Formula; Symmetry; Method; Bulk elastic modulus [GPa]; lab value
monoclinic Y₆N₅F; C2/m, No. 12; DFT (PBEsol); 152; -
Si3Ge2C3; C2; DFT (PBEsol); 158; -
tetragonal cesium potassium osmium oxide (CsK₂OsO₄); I4̄m2, No. 119; DFT (PBEsol); 36; -
L12 Mg₃In; -; DFT (PBEsol); 43; -
tetragonal yttrium nickel oxide (Y₂Ni₂O₅); P4₂/m, No. 84; r2SCAN meta-GGA; 174; -
AgCu5; P4/mmm; DFT (PBEsol); 156; -
hexagonal Hf₆GeAs₂; P6̄2m, No. 189; PET-OMat-S (machine-learned potential); 134; -
tetragonal potassium rubidium lithium telluride (K₃RbLi₄Te₄); I4mm, No. 107; HSE06 hybrid DFT; 20; -
monoclinic Ag₂In₂SSe₃; C2, No. 5; PET-OMat-S (machine-learned potential); 45; -
Mo5Cr3N8; P3m1; DFT (PBEsol); 377; -
trigonal intermetallic InSnBi; P3m1, No. 156; DFT (PBEsol); 51; -
orthorhombic intermetallic HfTiAg₂; Cmm2, No. 35; r2SCAN meta-GGA; 126; -
orthorhombic copper indium sulfide (CuInS₂); Pnma, No. 62; PET-OMAD-S (machine-learned potential); 75; CuInS2 (chalcopyrite, I-42d): bulk modulus 71.1 GPa
rhombohedral rubidium beryllium phosphide (Rb₄BeP₂); R3̄m, No. 166; DFT (PBEsol); 17; -
rhombohedral intermetallic V₃Mo₂; R3̄m, No. 166; DFT (PBEsol); 230; -
tetragonal intermetallic Nb₅W₄Al; P4/mmm, No. 123; DFT (PBEsol); 223; -
Cs2CaSe2; Ibam; PET-OMAD-S (machine-learned potential); 17; -
rhombohedral calcium scandium selenide (CaScSe₂); R3̄m, No. 166; DFT (PBEsol); 69; -
orthorhombic Y₂ScIrGa₃Sn₂; Amm2, No. 38; PET-MAD-S 1.6 (machine-learned potential); 75; -
FeCoNi8; P4/m; r2SCAN meta-GGA; 215; -
orthorhombic intermetallic MgPd₂Zn; Immm, No. 71; r2SCAN meta-GGA; 130; -
orthorhombic IrPTe; Pmn2₁, No. 31; DFT (PBEsol); 164; -
tetragonal intermetallic La₂Ag₃CuAl₄; P4̄m2, No. 115; DFT (PBEsol); 87; -
monoclinic lithium calcium bromide (Li₂CaBr₄); C2/m, No. 12; DFT (PBEsol); 8; -